crystal  system  theory  remark  enthalpy at 298 K relative to the separated reactants [kJ/mol]
product-side complex of the gas-phase protolysis Hf(N(CH3)2)4 + HI = Hf(N(CH3)2)3I + HN(CH3)2  spin singlet  ωB97M-V//ωB97X-D3(BJ)  not checked against measurements  -177.3